First-principles data

Formula	Space group	Case	Theory	Remark	HSE06 maximum zone-center phonon frequency without the non-analytical term correction [cm^-1]
(H₃O)₂HfF₆	P3̄m1, #164	window: 450 700	HSE06+D3	relaxed again to a volume 9% larger than its try's	3102